formula  system  theory  remark  result
antiparallel bilayer of GaSe-type AlTe on InSe in AbbA CbbC stacking  anion positions in capital letters, lowest plane first, strained to remove the lattice mismatch  optB86b-vdW  not checked against measurements; sensitive to the choice of valence shells  energy relative to AbbA BaaB stacking -5.36 meV per unit cell; d_int (distance between the layers' facing atomic planes) 3.182 angstrom
antiparallel bilayer of InSe in AbbA AccA stacking  atomic planes listed from the bottom, A/B/C for anions and a/b/c for cations  HSE06-D3(BJ) on r2SCAN+rVV10 geometries  not checked against measurements; sensitive to the layer spacing, which this method didn't relax  energy relative to AbbA BaaB stacking 129.90 meV per unit cell